Crystal	Space group	System	Functional	Remark	Result
titanium aluminum germanide TiAlGe	Cmcm, orthorhombic	-	r2SCAN	-	atomic volume 15.7 Å3/atom
lead niobium oxide PbNb₂O₆	P3̄, trigonal	(101̄2) surface	r2SCAN	perhaps lowered by a distortion	E_surf 0.48 J m⁻²
Na2Zn15Al2	R-3m	-	PBEsol	-	ΔEf -0.02 eV atom⁻¹
LuZrCdTl₅ intermetallic	P4mm, tetragonal	-	r2SCAN	the magnetic order is undecided	maximum local magnetic moment 0.27 μB; magnetization 0.04 T; abs(P(EF)) 1 %; energy by which FM order is favored over the best competing order 3 meV per magnetic atom
molybdenum boride MoB₄	P6₃/mmc, hexagonal	-	r2SCAN	-	B0 289 GPa
magnesium nickel oxide Mg₄NiO₅	I4/mmm, tetragonal	temperature: 300	Boltzmann equation in r2SCAN+U	without scattering by spins	κl,avg at T = 300 K from r²SCAN+U 30.7 W/m·K; r2SCAN+U BTE phonon thermal conductivity κph in the direction of poorest heat conduction at 300 K 23.82 W/m·K; κL,max/κL,min at 300 K from the r²SCAN+U phonon BTE 1.43
barium copper oxide BaCu₂O₂	I4₁/amd, tetragonal	temperature: 900, bands: hse06, carriers: electrons, doping: 19	perturbation theory (r2SCAN+U)	-	optical dielectric constant (AMSET input) 5.0
lithium manganese nickel germanide Li₃Mn₅Ni₅Ge₅	I4̄m2, tetragonal	-	r2SCAN	-	total magnetic moment per atom 1.03 μB/atom
MgNi intermetallic	Pm3̄m, cubic	-	r2SCAN	-	percentage of the positive CTE contribution offset by negative-Grüneisen modes at 300 K (r2SCAN) 0.00 %; mean linear thermal expansion coefficient at 300 K within the full quasi-harmonic approximation (r2SCAN) 16.2 ppm/°C; estimated high-temperature thermal pressure coefficient (r2SCAN) 4.54 MPa/K
Ta₁₃Nb₂ intermetallic	P4₂/mnm, tetragonal	(201) surface	PBEsol	-	E_vac − EF 4.02 eV
titanium indium carbide Ti₅In₂C₃	R3̄m, rhombohedral	-	PBEsol	-	total magnetic moment per atom 0.00 μB/atom
GaBF4	I-42m	-	r2SCAN	-	atomic volume 15.3 Å3/atom
ErZrRuIr	F-43m	(110) surface	r2SCAN	-	E_vac − EF 3.93 eV
thallium gadolinium titanium oxide TlGdTi₂O₆	Pmc2₁, orthorhombic	-	HSE06, on the structure from r2SCAN	-	ε∞ (HSE06) 5.71
molybdenum technetium silicide MoTc₂Si	P4/mmm, tetragonal	-	r2SCAN	-	intrinsic resistivity at 300 K 25.5 μΩ-cm
MgGe2O5	Pnma	-	r2SCAN	-	atomic volume 11.9 Å3/atom